Task: estimate the r²SCAN result for the BiRhZr(110) surface (F-43m, cubic).
Answer: valence band maximum below the vacuum level 4.00 eV

Task: estimate the r²SCAN result for the CoCsF$_6$(11-1) surface (R-3m, rhombohedral).
Answer: valence band maximum below the vacuum level 8.85 eV

Task: estimate the r²SCAN+rVV10 result for the Bi$_2$S$_5$Sr$_2$(0001) surface (P-3m1, trigonal).
Answer: valence band maximum below the vacuum level 6.91 eV

Q: What does r²SCAN+rVV10 give for the BiF$_5$K$_2$(210) surface (Pnma, orthorhombic)?
A: The valence band maximum below the vacuum level is 6.16 eV.

Q: What does r²SCAN+rVV10 give for the anti-Ruddlesden-Popper Ba$_4$OSb$_2$(001) surface?
A: The valence band maximum below the vacuum level is 3.09 eV.

Q: What does r²SCAN give for the hexagonal GaO$_3$Y(11-20) surface (P6$_3$cm, hexagonal)?
A: The valence band maximum below the vacuum level is 6.09 eV.

Task: estimate the r²SCAN+rVV10 result for the BaNaPS$_4$(011) surface (P2$_1$/m, monoclinic).
Answer: valence band maximum below the vacuum level 5.35 eV

Task: estimate the r²SCAN result for the ordered InAs$_{0.5}$P$_{0.5}$(112) surface (P-4m2, tetragonal).
Answer: valence band maximum below the vacuum level 5.23 eV

Task: estimate the r²SCAN+rVV10 result for the monoclinic AsGe(20-1) surface (C2/m, monoclinic).
Answer: valence band maximum below the vacuum level 5.14 eV

Q: What does r²SCAN+rVV10 give for the Sr2PbO4-type Cd$_2$O$_4$Sn(111) surface?
A: The valence band maximum below the vacuum level is 6.15 eV.

Q: What does r²SCAN+rVV10 give for the F$_5$Pb$_2$Rb(110) surface (I4/mcm, tetragonal)?
A: The valence band maximum below the vacuum level is 6.28 eV.

Task: estimate the r²SCAN result for the CaGeSr(100) surface (Pnma, orthorhombic).
Answer: valence band maximum below the vacuum level 2.25 eV

Q: What does r²SCAN give for the GeMnNa$_2$S$_4$(100) surface (I-4, tetragonal)?
A: The valence band maximum below the vacuum level is 5.90 eV.

Task: estimate the r²SCAN result for the (001) surface of SrSeO3 (P21/m).
Answer: valence band maximum below the vacuum level 5.86 eV

Q: What does r²SCAN give for the AlCNSi(010) surface (Pca2$_1$, orthorhombic)?
A: The valence band maximum below the vacuum level is 4.88 eV.

Q: What does r²SCAN give for the (010) surface of MgSiAsP (Cc)?
A: The valence band maximum below the vacuum level is 5.60 eV.